{"formula": "K2CrOF5", "sg": "C2/c", "case": "neutral O vacancy, 36-atom cell, from the pure elements", "xc": "r2SCAN+rVV10", "remark": "doubtful: it includes the strain energy of another functional's geometry", "defect formation energy [eV]": 1.2}